Calculated properties

Formula & Symmetry & System & Functional & Remark & Result \\
\hline
Al$_{3}$Ga$_{8}$ & C2/m, no. 12 & (1 0 0) surface, 12.8 Å thick layer & PBEsol+SOC & doubtful & density of states within about 0.2 eV of the Fermi level 0.356 states/eV per atom \\
Ni$_{5}$Pd$_{2}$Co & Immm, no. 71 & - & GGA-PBEsol & - & formation energy 0.1 eV/atom \\
Al$_{3}$Cu$_{2}$Co & P3m1, no. 156 & - & vdW-DF-cx & - & magnetic moment 0.1 μB/atom \\
Ti4Ru5Ga & P4/mmm & - & r2SCAN+SOC & - & density of states within about 0.4 eV of the Fermi level 0.274 states/eV per atom \\
silicon disulfide & P2$_{1}$/c, no. 14 & bismuth-for-sulfur substitution (site 2 of 2), 1 of 24 replaced & r2SCAN+D4 & - & net spin moment of the cell 1 μB; largest spin moment on one atom 0.324 μB \\
iridium monoboride & - & film with its surfaces parallel to the (11$\bar{2}$0) planes, ~14 Å thick, outermost Ir replaced by Ni & HSE & - & density of states within about 0.2 eV of the Fermi level 0.206 states/eV per atom \\
CsAcS2 & R-3m & (11-20) surface, 11.1 Å film & HSE & - & calculated smallest direct gap 3.058 eV \\
La4Pt2Pd2AsP3 & Imm2 & - & r²SCAN & - & formation energy -1.5 eV/atom \\